| formula | space group | case | theory | result | experiment |
|---|---|---|---|---|---|
| triclinic In8Ir(PF6)7F6 | No. 1 | nonmagnetic calculation | r²SCAN | density 3.74 g/cm³; cohesive energy 3.98 eV/atom | - |
| orthorhombic CaHf3N4 | No. 65 | - | r²SCAN | density 10.84 g/cm³; energy above competing phases 25 meV/atom; cohesive energy 6.89 eV/atom; states at Fermi level 0.20 per eV per atom | - |
| orthorhombic Ga2SiSe | No. 33 | - | r²SCAN | density 4.42 g/cm³; energy above competing phases 49 meV/atom; cohesive energy 3.52 eV/atom | - |
| orthorhombic ordered Sr0.5Ca0.5CO3 | No. 26 | - | r2SCAN+rVV10 | density 3.47 g/cm³; energy above competing phases 7 meV/atom; cohesive energy 6.16 eV/atom | - |
| monoclinic Sr16SnV7O32 | No. 12 | - | HSEsol | density 5.45 g/cm³; energy above competing phases 7 meV/atom | - |
| orthorhombic LiGaO2 | No. 33 | - | r²SCAN | density 4.21 g/cm³; energy above competing phases -87 meV/atom; cohesive energy 4.74 eV/atom | density = 4.175 g/cm³ (orthorhombic) |
| La6Rh3Pt | P21/m | - | r²SCAN | density 7.67 g/cm³; energy above competing phases 17 meV/atom; cohesive energy 5.33 eV/atom; states at Fermi level 0.72 per eV per atom | - |
| rhombohedral MgCN2 | No. 166 | - | r²SCAN | density 2.47 g/cm³; cohesive energy 5.48 eV/atom | - |
| monoclinic Gd(OH)2Cl | No. 11 | - | r²SCAN | density 5.19 g/cm³; energy above competing phases -48 meV/atom; cohesive energy 4.88 eV/atom | - |
| rhombohedral K2Pd2Ge | No. 166 | - | r2SCAN+rVV10 | density 3.67 g/cm³; energy above competing phases 57 meV/atom; cohesive energy 3.23 eV/atom | - |
| orthorhombic In2AlN3 | No. 36 | - | r²SCAN | density 6.05 g/cm³; energy above competing phases 44 meV/atom; cohesive energy 4.36 eV/atom | - |
| W3Ge4 | I4/mmm | - | r²SCAN | density 13.22 g/cm³; energy above competing phases 118 meV/atom; cohesive energy 5.51 eV/atom; states at Fermi level 0.19 per eV per atom | - |
| trigonal CoAs2O6 | No. 162 | - | r2SCAN+rVV10 | density 5.76 g/cm³; energy above competing phases -41 meV/atom; cohesive energy 4.52 eV/atom | - |
| tetragonal BiTh3Te2 | No. 123 | - | r2SCAN+rVV10 | density 11.09 g/cm³; energy above competing phases 14 meV/atom; cohesive energy 5.52 eV/atom; states at Fermi level 0.50 per eV per atom | - |
| delafossite CuScO2 | R-3m | - | r²SCAN | density 4.59 g/cm³; energy above competing phases 13 meV/atom; cohesive energy 5.98 eV/atom | - |
| monoclinic InGaSnTe | No. 9 | - | r2SCAN+rVV10 | density 5.50 g/cm³; energy above competing phases 43 meV/atom; cohesive energy 3.09 eV/atom | - |
| tetragonal AgGa2AsSe2 | No. 119 | - | r²SCAN | density 5.49 g/cm³; energy above competing phases 23 meV/atom; cohesive energy 3.23 eV/atom | - |
| orthorhombic SrPdIn | No. 62 | - | r2SCAN+rVV10 | density 6.99 g/cm³; energy above competing phases -16 meV/atom; cohesive energy 3.73 eV/atom; states at Fermi level 0.48 per eV per atom | - |
| orthorhombic La4PdO8 | No. 65 | - | r2SCAN+U+rVV10 | density 7.13 g/cm³; energy above competing phases 75 meV/atom | - |
| Ru2Sn | Pnma | - | r²SCAN | density 11.33 g/cm³; energy above competing phases 236 meV/atom; cohesive energy 5.13 eV/atom; states at Fermi level 0.89 per eV per atom | - |
| rhombohedral MnGe2S4 | No. 166 | - | r2SCAN+rVV10 | density 4.15 g/cm³; energy above competing phases 81 meV/atom; cohesive energy 3.91 eV/atom; states at Fermi level 0.19 per eV per atom | - |
| Sr | Fm-3m | - | r2SCAN+rVV10 | density 2.59 g/cm³; cohesive energy 1.94 eV/atom; states at Fermi level 0.689 per eV per atom | density = 2600 kg/m³ (α, fcc, 293 K), cohesive energy = 1.7 eV per atom (fcc) |
| orthorhombic MgZn2S3 | No. 43 | - | r2SCAN+rVV10 | density 3.41 g/cm³; energy above competing phases 31 meV/atom; cohesive energy 3.59 eV/atom | - |
| hexagonal SrMo6Te6 | No. 174 | - | r²SCAN | density 6.75 g/cm³; energy above competing phases -31 meV/atom; cohesive energy 4.33 eV/atom; states at Fermi level 0.14 per eV per atom | - |